First-principles data

## α-cristobalite SiO2(101) with 4.9 single silanols per nm², C atom (in a molecule with no bond to the surface; bonded to 2 H, N and C; one of 2 alike) of intact adsorbed SiMe3(NEt2), coverage 0.61 per nm²
HSE06 ΔSCF on r²SCAN+rVV10 geometries results
remark: not checked against measurements
core-level C 1s binding-energy shift (relative to C bonded to 2 H, N and C in gaseous SiMe3(NEt2)): -0.04 eV

## SiO<sub>2</sub> on the {0001} faces of 4H-SiC, C atom (bonded to 4 Si at 1.75 to 1.88 Å; 2.5 Å from the defect's centre; 1.6 Å into the 4H-SiC from the interface at the Si face (0001) of 4H-SiC) at a C dangling bond (backed by three Si, a C adatom over a second-layer C) with N in place of the C (charge 0; 0.3 Å into the amorphous SiO2 from the interface at the Si face (0001) of 4H-SiC) in a stack
r²SCAN ΔSCF on HSE06 geometries results
remark: atoms' shifts narrowly missed their lab check; one small model of the interface; atoms move off their sites
ΔBE(C 1s) vs. the interior average of defect-free 4H-SiC: -0.23 eV

## am-HfO<sub>2</sub> with a surface OH concentration of 6.7 per nm², C atom (bonded to 2 H, and to O and 2 Hf of the surface) of intact adsorbed CH2, surface coverage 0.84 nm⁻²
r²SCAN ΔSCF on r²SCAN+rVV10 geometries results
remark: not checked against measurements; one small patch, and a learned potential made the glass; at best metastable, as a reacted form is lower; a bond of the surface opens
C 1s core-level shift with respect to C bound to 4 H atoms in gaseous CH<sub>4</sub>: -1.94 eV
C 1s binding-energy shift excluding final-state relaxation, relative to C coordinated to 4 H in gaseous CH<sub>4</sub>: 0.81 eV
screening contribution to the C 1s binding energy shift with respect to C bound to 4 H atoms in gaseous CH<sub>4</sub>: -2.75 eV

## 4H-silicon carbide, B-on-Si substitution next to a vanadium-on-Si substitution, 4H polytype, charge 0, on the Si site with 4 C at 1.89 to 1.90 Å and the Si site with 4 C at 1.88 to 1.89 Å, atom: C with 1 B at 1.82 Å, 1 V at 1.90 Å and 2 Si at 1.90 Å, 1.8 Å from the defect
r²SCAN ΔSCF results
remark: such values missed their lab check
C 1s core-level shift relative to the same site in the perfect crystal: -0.16 eV
C 1s core-level shift with respect to the site-averaged pristine bulk value: -0.19 eV
initial-state C 1s binding-energy shift with respect to the corresponding site in the pristine crystal: 0.23 eV
screening contribution to the C 1s binding-energy shift with respect to the corresponding site in the pristine crystal: -0.39 eV

## amorphous Si<sub>3</sub>N<sub>4</sub> bearing 4.3 NH<sub>2</sub> groups and 4.3 NH groups per square nanometer, C atom (in a molecule with no bond to the surface; bonded to 3 H and Si; one of 6 alike) of intact adsorbed SiMe3(NHSiMe3), surface coverage 0.86 nm⁻²
HSE06 ΔSCF on r²SCAN+rVV10 geometries results
remark: not checked against measurements; one small patch, and a learned potential made the glass; the surface is metastable, as it has a lower form
core-level C 1s binding-energy shift (relative to C bonded to 3 H and Si in gaseous SiMe3(NHSiMe3)): -1.32 eV

## p(2×2) asymmetric-dimer reconstruction of clean Si(100), C atom (in C5H7O; bonded to 3 H and C; one of 2 alike) of reacted acetylacetone (enol) (split into C5H7O (on Si) and OH (on Si)), surface coverage 0.85 nm⁻²
PBEsol ΔSCF on r²SCAN+rVV10 geometries results
remark: not checked against measurements; other products may be lower; less sure, as electrons probably drifted into a level that the hole pulls down
C 1s core-level shift relative to C bonded to 3 H and C in gas-phase Hacac, averaged over 2 such atoms: -1.04 eV

## clean Cu(111) surface, C atom (in CH3; bonded to 3 H, and to 3 Cu of the surface) of the adsorbed product of the step AlMe3 → AlMe2* + Me*, surface coverage 1.14 nm⁻²
PBEsol ΔSCF on r²SCAN+rVV10 geometries results
remark: not checked against measurements; the product may have lower forms
C 1s CLS (reference: C bonded to 3 H and Al in TMAl gas, WF of the adsorbate-free surface added): -0.87 eV

## monoclinic zirconia, C-on-O substitution next to a La-on-Zr substitution, charge -1, on the O site with 4 Zr at 2.15 to 2.27 Å, atom: C with 1 O at 1.54 Å, 3 Zr at 2.10 to 2.37 Å and 1 La at 2.48 Å, part of the defect
r²SCAN ΔSCF results
remark: such values missed their lab check; less sure, as charge may have moved towards the hole
C 1s binding energy minus that of interstitial carbon in charge state +4: -9.58 eV
C 1s XPS shift due to final-state effects (referenced to interstitial carbon in the +4 charge state): -1.33 eV

## pristine TiN(100), C atom (in C2H6N; bonded to 3 H and N; one of 2 alike) of the adsorbed product of the step SiH(NMe2)3 → SiH(NMe2)2* + NMe2*, surface coverage 0.86 nm⁻²
RPBE ΔSCF on r²SCAN+rVV10 geometries results
remark: not checked against measurements; the program warned about the relaxation's electronic state; the product may have lower forms; the hole is probably overscreened in this small cell
E<sub>B</sub>(C 1s) + Φ(adsorbate-free surface) − E<sub>B</sub>(C 1s, C bonded to 3 H and N in gas-phase SiH(NMe2)3): -2.46 eV

## am-Al<sub>2</sub>O<sub>3</sub> with a surface OH concentration of 7.2 per nm², C atom (bonded to 3 H and C; 2.3 Å above the adsorbate-free surface's top heavy atom) of intact adsorbed Hf(NEtMe)4, surface coverage 0.45 nm⁻²
r²SCAN ΔSCF on r²SCAN+rVV10 geometries results
remark: not checked against measurements; one small patch, and a learned potential made the glass; the surface is metastable, as it has a lower form; at best metastable, as a reacted form is lower
C 1s XPS chemical shift with respect to C bonded to 3 H and one C in gaseous tetrakis(ethylmethylamido)hafnium: -0.47 eV
ΔE<sub>i</sub> of the C 1s level w.r.t. C bonded to 3 H and C in gaseous Hf(NEtMe)4: 0.13 eV
final-state effect on the carbon 1s binding-energy shift relative to carbon bonded to 3 H and C in gas-phase Hf(NEtMe)4: -0.60 eV

## clean Ru(0001) surface, C atom (in C5H4; bonded to 2 C, and to 3 Ru of the surface) of the adsorbed product of the step C5H5* → C5H4* + H* (earlier: Cp is adsorbed alone), surface coverage 0.99 nm⁻²
r²SCAN ΔSCF on r²SCAN+rVV10 geometries results
remark: not checked against measurements; the product may have lower forms
core-level C 1s binding-energy shift (relative to C bonded to H and 2 C in gaseous CpH, C-C 1.35 to 1.46 Å, after adding the adsorbate-free surface's work function): -1.54 eV
initial-state part of the C 1s shift (relative to C bonded to H and 2 C in gaseous CpH, C-C 1.35 to 1.46 Å, after adding the adsorbate-free surface's work function): 2.16 eV
final-state (screening) part of the C 1s shift (relative to C bonded to H and 2 C in gaseous CpH, C-C 1.35 to 1.46 Å, after adding the adsorbate-free surface's work function): -3.70 eV

## bare TiO<sub>2</sub> anatase (101) surface, C atom (in C5HF6O2; bonded to O and 2 C; one of 2 alike) of reacted hexafluoroacetylacetone (enol) (split into C5HF6O2 (on Ti) and H (on O)), surface coverage 0.86 nm⁻²
r²SCAN ΔSCF on r²SCAN+rVV10 geometries results
remark: not checked against measurements; other products may be lower; less sure, as electrons probably drifted into a level that the hole pulls down
core-level C 1s binding-energy shift (relative to C bonded to O and 2 C in gaseous Hhfac, a mean over 2 such atoms): -1.49 eV
final-state (screening) part of the C 1s shift (relative to C bonded to O and 2 C in gaseous Hhfac, a mean over 2 such atoms): -1.55 eV